Computed values

DFT (PBEsol) gives Ac2Cu2I (P-6m2) a superconducting coherence length in the clean limit of 3154 nm, an electron–phonon coupling constant times mean square phonon energy of 41 meV², a London magnetic penetration depth of the defect-free crystal of 73 nm and an Allen–Dynes logarithmic average frequency of 7.1 meV.

HSE06, on the structure from r²SCAN predicts that LiTaF6 (R-3) has an ε_∞ (HSE06) of 2.07.

DFT (PBEsol) predicts that PtCu (P63/mmc) has a phonon-limited resistivity along the most conductive direction at 300 K of 3.20 uOhm cm, a ratio of the largest to the smallest principal resistivity of 2.01, an electron momentum relaxation time at 300 K (Drude model) of 26.4 fs, a plasma frequency (PBEsol) of 6.95 eV and a line resistivity at 8 nm linewidth and 300 K (square cross-section) of 8.0 uOhm cm.

r2SCAN meta-GGA gives In3Te2Se (C2/m) a ΔE_f of -0.50 eV/atom.

r2SCAN meta-GGA gives Li4SrN2 (I41/amd) a mean atomic volume of 13.9 Å³ per atom.

r2SCAN meta-GGA gives PbBrCl (Pmn21) a ΔE_f of -1.20 eV/atom.

r2SCAN meta-GGA gives LiBiPt2O4 (P4/nmm) (temperature: 300) a proportion of heat-carrying phonon scattering due to four-phonon interactions in an r2SCAN BTE calculation at 300 K of 5 % and a phonon mean free path at which the normalized cumulative κ_L reaches 0.5 (BTE with r2SCAN, T = 300 K) of 73.8 nm.

DFT-LDA predicts that LuTaCN (P4/nmm) has a mean atomic volume of 11.6 Å³ per atom.

r2SCAN meta-GGA gives YNi4B4 (P42/n) a G of 79 GPa and a Young's modulus of 210 GPa.

r²SCAN, of the electrons alone, at long wavelengths predicts that Fr2YAcS4 (P-3m1) has an index of refraction of 2.119 and a birefringence Δn of 0.089.

r2SCAN meta-GGA predicts that Ag2PbSeI2 (R3m) has a density ρ of 6.41 g/cm3, an E_hull (compound itself excluded from the hull) of 51 meV atom⁻¹ and an atomization energy per atom of 2.66 eV/atom.

r²SCAN with independent particles and HSE06's gap predicts that KPO3 (P21/c) (gap: HSE06, wavelength: 589, thickness: 500) has a difference in optical absorption threshold between polarizations of 0.53 eV, an absorption coefficient at 589 nm of 0.00 per μm, an independent-particle electronic dielectric constant of 2.35 and an Abbe number of 82.7.

r2SCAN meta-GGA predicts that MgAsS3 (C2/m) has a theoretical Kane energy E_P of the lowest direct interband transition of 0.00 eV.

HSE06 hybrid DFT gives CaZnNCl (P-3m1) a ΔE_f of -1.11 eV/atom.

r2SCAN meta-GGA predicts that TlP2ON3 (Ima2) has a mean atomic volume of 13.4 Å³ per atom.

HSE06 hybrid DFT predicts that Na3VO3S (R3c) has a theoretical energy band gap of 4.36 eV.

r2SCAN meta-GGA gives MgCuAs (P63mc) a theoretical energy band gap of 0.08 eV.

r2SCAN meta-GGA gives hexagonal KLiSO4 a ΔE_f of -2.05 eV/atom.

DFT (PBEsol) predicts that PbLa2SeS3 (Pnma) has a density ρ of 6.15 g/cm3.

rev-vdW-DF2 predicts that ZrNBr (Pmmn) has a density ρ of 4.74 g/cm3 and an E_hull (compound itself excluded from the hull) of 44 meV atom⁻¹.

r²SCAN+rVV10 predicts that Sc2Se2S (R-3m) has a magnetic moment per atom of 0.00 μB per atom.

r2SCAN meta-GGA gives LuGaF6 (Fm-3m) a magnetic moment per atom of 0.00 μB per atom.

r2SCAN meta-GGA predicts that NiAs-type PtBi (P63/mmc) has a ΔE_f of -0.28 eV/atom.

r2SCAN meta-GGA predicts that AgAuZn2 (Fm-3m) has a solar absorptance of a flat surface of 17 %, a plasmonic FOM (−Re ε/Im ε) at 633 nm of 6.98, a spectral reflectance at 633 nm of 93 % and a T_vis (daylight, 10 nm thick film) of 51 %.